{"compound": "the aqueous cleavage of the Si-C bond of Si(CH2SiH3)2F-CH2SiH3 (a cluster model of SiC or SiCO) by acid hydrolysis with H3O⁺", "system": "3 further explicit waters, etchant at 1 mol/L, direct path with no adduct", "method": "r2SCAN-D4/SMD//B3LYP-D4", "remark": "this method missed its lab check; no saddle was found, so a constrained structure stands in for it; probably too high, as the hydronium must stay beside the bond", "Gibbs energy of the second transition state relative to the separated reactants (Si-O forms, Si-C breaks and H transfer, 25 °C) [kJ/mol]": 162.3}
{"compound": "the aqueous cleavage of the Si-Si bond of Si(SiH3)2(OH)-SiH3 (a cluster model of silicon) by water", "system": "4 further explicit waters, in pure water, associative path", "method": "PBE0-D3(BJ)/SMD//B3LYP-D4", "remark": "this method missed its lab check; in ωB97M-V/SMD it lies below a neighboring minimum, so is no barrier from that side", "free energy of the hydrogen-transfer transition state TS2 with respect to the isolated reactants at 25 °C [kJ/mol]": 94.6, "ΔG‡ of TS4 measured from the separated reactants at 25 °C (step with 2 H transfers) [kJ/mol]": 87.7}
{"compound": "water-induced Si–O bond scission in aqueous Si(OH)3-OSiF3 (a molecular model of SiO2)", "system": "3 further explicit waters, in pure water, associative path", "method": "ωB97M-V/C-PCM//B3LYP-D4", "remark": "this method missed its lab check; in ωB97M-V/SMD it lies below a neighboring minimum, so is no barrier from that side", "free energy of the hydrogen-transfer transition state TS2 with respect to the isolated reactants at 25 °C [kJ/mol]": 50.6}
{"compound": "aqueous cleavage of the Ge-F bond of [GeF5-F]²⁻ by water", "system": "3 further explicit waters, in pure water, dissociative path", "method": "r2SCAN-D4/SMD//B3LYP-D4", "remark": "this method missed its lab check; in ωB97M-V/SMD it lies below a neighboring minimum, so is no barrier from that side; continuum solvation is poor at so high a charge", "Gibbs free energy change ΔG on going from the separated reactants to the second TS (Ge–O bond formation) at 25 °C [kJ/mol]": 77.2}
{"compound": "aqueous cleavage of the Si-O bond of Si-OH at a corner of the cube Si8O12, whose other corners bear H (a cluster model of SiO2) by HF with H3O⁺", "system": "3 further explicit waters, etchant at 1 mol/L, its parts already together, associative path", "method": "r2SCAN-D4/SMD//B3LYP-D4", "remark": "this method missed its lab check; in ωB97M-V/SMD it lies below a neighboring minimum, so is no barrier from that side", "free energy of the hydrogen-transfer transition state TS2 with respect to the isolated reactants at 25 °C [kJ/mol]": 33.3}
{"compound": "H3PO4-assisted Si(NH2)2(OH)-NH2 + H2O reaction (aqueous Si–N cleavage, silicon nitride cluster model)", "system": "3 further explicit waters, etchant at 1 mol/L, associative path", "method": "ωB97M-V/SMD//B3LYP-D4", "remark": "this method missed its lab check; in ωB97M-V/SMD it lies below a neighboring minimum, so is no barrier from that side", "free energy of the second transition state (2 hydrogen transfers) with respect to the isolated reactants at 25 °C [kJ/mol]": -12.2}
{"compound": "hydrolysis of the Ge-Ge bond in GeF3-GeH3 (a cluster model of germanium) in aqueous solution", "system": "3 further explicit waters, in pure water, associative path", "method": "PBE0-D3(BJ)/SMD//B3LYP-D4", "remark": "this method missed its lab check; in ωB97M-V/SMD it lies below a neighboring minimum, so is no barrier from that side", "Gibbs free energy change ΔG on going from the separated reactants to the second TS (Ge–O bond formation) at 25 °C [kJ/mol]": 33.0}
{"compound": "cleavage of the Si–Si bond in the Si cluster model Si(SiH3)2(OH)-SiH3 by aqueous F⁻", "system": "6 further explicit waters, etchant at 1 mol/L, associative path", "method": "LC-ωPBE-D3(BJ)/SMD//B3LYP-D4", "remark": "this method missed its lab check; no saddle was found, so a constrained structure stands in for it", "ΔG(TS2, Si–Si cleavage) vs. separated reactants at 25 °C [kJ/mol]": 82.7}
{"compound": "aqueous cleavage of the Si-O bond of SiF3-OAs(OH)2 (a cluster model of arsenic-doped oxide) by water", "system": "3 further explicit waters, in pure water, associative path", "method": "ωB97M-V/SMD//B3LYP-D4", "remark": "this method missed its lab check; in ωB97M-V/SMD it lies below a neighboring minimum, so is no barrier from that side", "free energy of the hydrogen-transfer transition state TS2 with respect to the isolated reactants at 25 °C [kJ/mol]": 13.8, "Gibbs energy ΔG of transition state 3 (hydrogen transfer step) with respect to infinitely separated reactants at 25 °C [kJ/mol]": 19.0}
{"compound": "aqueous Si–N bond cleavage by HF at a SiH-NH corner site of the Si4(NH)6 cage model of silicon nitride (other corners H-terminated)", "system": "3 further explicit waters, etchant at 1 mol/L, associative path", "method": "r2SCAN-D4/SMD//B3LYP-D4", "remark": "this method missed its lab check; in ωB97M-V/SMD it lies below a neighboring minimum, so is no barrier from that side", "relative free energy of TS2 at 25 °C (Si-N cleavage, separated reactants taken as zero) [kJ/mol]": -53.9}
{"compound": "aqueous cleavage of the Si-O bond of SiH(SiH3)2-OH (a cluster model of silicon) by HF with H3O⁺", "system": "3 further explicit waters, etchant at 1 mol/L, its parts already together, associative path", "method": "r2SCAN-D4/SMD//B3LYP-D4", "remark": "this method missed its lab check; no saddle was found, so a constrained structure stands in for it", "relative free energy of TS2 at 25 °C (Si-O cleavage, separated reactants taken as zero) [kJ/mol]": 38.4}
{"compound": "aqueous cleavage of the Si-N bond of Si(OPO(OH)2)(OH)2-NHSiH3 (a cluster model of nitride in phosphoric acid) by water", "system": "3 further explicit waters, in pure water, associative path", "method": "ωB97M-V/C-PCM//B3LYP-D4", "remark": "this method missed its lab check; in ωB97M-V/SMD it lies below a neighboring minimum, so is no barrier from that side", "free energy of the hydrogen-transfer transition state TS2 with respect to the isolated reactants at 25 °C [kJ/mol]": 5.0}
{"compound": "aqueous cleavage of the Si-N bond of SiCl(OH)2-NHSiH3 (a cluster model of nitride with leftover Cl) by HF", "system": "3 further explicit waters, etchant at 1 mol/L, associative path", "method": "ωB97M-V/SMD//B3LYP-D4", "remark": "this method missed its lab check; in ωB97M-V/SMD it lies below a neighboring minimum, so is no barrier from that side", "free energy of the hydrogen-transfer transition state TS2 with respect to the isolated reactants at 25 °C [kJ/mol]": 9.4}
{"compound": "Ge(GeH3)2F-H + CH3CO3H reaction (Ge–H oxidation in water, Ge cluster model)", "system": "3 further explicit waters, etchant at 1 mol/L, multistep oxidation", "method": "ωB97M-V/SMD//B3LYP-D4", "remark": "this method missed its lab check; probably too high, as this functional overestimates saddles with a long O-O bond", "Gibbs energy of the second transition state relative to the separated reactants (Ge-O forms, H-O forms, Ge-H breaks, Ge-O breaks and O-O breaks, 25 °C) [kJ/mol]": 124.8}
{"compound": "water-induced Si–O bond scission in aqueous Si(OSiH3)2(OH)-OSiH3 (a molecular model of SiO2)", "system": "3 further explicit waters, in pure water, associative path", "method": "ωB97M-V/C-PCM//B3LYP-D4", "remark": "this method missed its lab check; in ωB97M-V/SMD it lies below a neighboring minimum, so is no barrier from that side", "free energy of the hydrogen-transfer transition state TS2 with respect to the isolated reactants at 25 °C [kJ/mol]": 83.7, "Gibbs energy ΔG of transition state 3 (hydrogen transfer step) with respect to infinitely separated reactants at 25 °C [kJ/mol]": 76.7}
{"compound": "the aqueous cleavage of the Si-O bond of Si(CH2SiH3)(OH)2-OSiH3 (a cluster model of a low-k film or a silane's monolayer) by HF", "system": "3 further explicit waters, etchant at 1 mol/L, associative path", "method": "LC-ωPBE-D3(BJ)/SMD//B3LYP-D4", "remark": "this method missed its lab check; in ωB97M-V/SMD it lies below a neighboring minimum, so is no barrier from that side", "free energy of the hydrogen-transfer transition state TS2 with respect to the isolated reactants at 25 °C [kJ/mol]": 51.8, "TS3 free energy vs. free reactants (Si-O bond rupture, 25 °C) [kJ/mol]": 48.3}
{"compound": "GeO2 etching in water (cluster Ge(OH)3-OGe(OH)3, Ge-O bond broken by 2 HF)", "system": "3 further explicit waters, etchant at 1 mol/L, its parts already together, associative path", "method": "r2SCAN-D4/SMD//B3LYP-D4", "remark": "this method missed its lab check; in ωB97M-V/SMD it lies below a neighboring minimum, so is no barrier from that side", "free energy of the hydrogen-transfer transition state TS2 with respect to the isolated reactants at 25 °C [kJ/mol]": 2.9}
{"compound": "Hf–O bond cleavage in Hf(OH)3-OHf(OH)3 (HfO2 cluster model) by acetic acid in aqueous solution", "system": "3 further explicit waters, etchant at 1 mol/L, a path on which the metal first binds the new group", "method": "LC-ωPBE-D3(BJ)/SMD//B3LYP-D4", "remark": "this method missed its lab check; in ωB97M-V/SMD it lies below a neighboring minimum, so is no barrier from that side; includes the metal's uptake of water; the metal may hold too few waters; forms with a further bridge, which can be much lower, were left out", "free energy of the hydrogen-transfer transition state TS2 with respect to the isolated reactants at 25 °C [kJ/mol]": -108.7}
{"compound": "the aqueous cleavage of the Si-O bond of Si(NHSiH3)2(OH)-OSiH3 (a cluster model of silicon oxynitride) by HF", "system": "3 further explicit waters, etchant at 1 mol/L, associative path", "method": "ωB97M-V/C-PCM//B3LYP-D4", "remark": "this method missed its lab check; in ωB97M-V/SMD it lies below a neighboring minimum, so is no barrier from that side", "free energy of the hydrogen-transfer transition state TS2 with respect to the isolated reactants at 25 °C [kJ/mol]": 48.7}
{"compound": "the aqueous cleavage of the Si-O bond of Si(OSiH3)(CH3)2-OSiH3 (a cluster model of a low-k organosilicate) by water", "system": "3 further explicit waters, in pure water, associative path", "method": "r2SCAN-D4/SMD//B3LYP-D4", "remark": "this method missed its lab check; in ωB97M-V/SMD it lies below a neighboring minimum, so is no barrier from that side", "free energy of the hydrogen-transfer transition state TS2 with respect to the isolated reactants at 25 °C [kJ/mol]": 105.0, "free-energy change from the separated reactants to the third transition state at 25 °C (breaking of the Si-O bond and transfer of 2 H) [kJ/mol]": 111.7}
{"compound": "aqueous cleavage of the In-O bond of In(OH)2(H2O)-OSn(OH)3 (a cluster model of an oxide of In, Ga, Zn or Sn, such as IGZO or ITO) by oxalic acid", "system": "3 further explicit waters, etchant at 1 mol/L, a path on which the metal first binds the new group", "method": "r2SCAN-D4/SMD//B3LYP-D4", "remark": "this method missed its lab check; no saddle was found, so a constrained structure stands in for it; includes the metal's uptake of water; the metal may hold too few waters; forms with a further bridge, which can be much lower, were left out", "Gibbs free energy change ΔG on going from the separated reactants to the second TS (In–O bond formation) at 25 °C [kJ/mol]": -23.2}
{"compound": "hydrolysis of the Ge–F bond of Ge(OH)3-F in water", "system": "3 further explicit waters, in pure water, associative path", "method": "ωB97M-V/C-PCM//B3LYP-D4", "remark": "this method missed its lab check; in ωB97M-V/SMD it lies below a neighboring minimum, so is no barrier from that side", "free energy of the hydrogen-transfer transition state TS2 with respect to the isolated reactants at 25 °C [kJ/mol]": 7.6}
{"compound": "the aqueous cleavage of the Si-N bond of Si(NH2)3-NHSi(CH3)3 (a cluster model of SiCN) by HF", "system": "3 further explicit waters, etchant at 1 mol/L, associative path", "method": "LC-ωPBE-D3(BJ)/SMD//B3LYP-D4", "remark": "this method missed its lab check; in ωB97M-V/SMD it lies below a neighboring minimum, so is no barrier from that side", "free energy of the hydrogen-transfer transition state TS2 with respect to the isolated reactants at 25 °C [kJ/mol]": -21.5}
{"compound": "aqueous-phase scission of the molybdenum–oxygen bond in MoO2(OH)-OMoO2OH (a molecular model for MoO3) by NH3", "system": "3 further explicit waters, etchant at 1 mol/L, a path on which the metal first binds the new group", "method": "LC-ωPBE-D3(BJ)/SMD//B3LYP-D4", "remark": "this method missed its lab check; the vibrations don't confirm a saddle; includes the metal's uptake of water; the metal may hold too few waters; forms with a further bridge, which can be much lower, were left out", "relative free energy of TS2 at 25 °C (Mo-O cleavage, separated reactants taken as zero) [kJ/mol]": 7.4}